Calculated properties

Compound & Symmetry & System & Method & Result \\
\hline
Ba2SrCr6O15 & C2, monoclinic & - & PBE+U & magnetization M 0.50 μ_B/atom \\
YGaAl2O6 & R32, rhombohedral & - & PBEsol & ρ_calc 5.286 g/cm3; mean nearest-neighbour distance 1.898 Å; lattice constant a 5.113 Å; c-axis lattice parameter 12.84 Å; average distance from the Ga site to its 3 nearest neighbors 1.905 Å \\
CdZnSeTe & P3m1, trigonal & - & PET-OMAD-S (machine-learned potential) & V/N 28.1 Å³/atom \\
BN & - & sheet, -1.5% biaxial strain in its plane & PBE & E_vac − E_VBM 5.76 eV \\
Y2InGaO6 & P-6m2 & at 8 GPa & GLLB-SC & calculated lowest direct band-gap energy E_dir 5.334 eV \\
SrAg2Ga & R-3m & - & r2SCAN & density of states N(E) averaged over approximately EF ± 0.2 eV 0.458 states/eV per atom; mean magnitude of the group velocity on the Fermi surface 7.297 10⁵ m/s \\
SnSc2Se4 & I-4m2, tetragonal & - & PET-MAD-S 1.6 (machine-learned potential) & heat of formation -1.40 eV/atom \\
PdNi & P-6m2, hexagonal & +0.75% (10-10) biaxial strain & MEAM (force field) & V/N 13.3 Å³/atom \\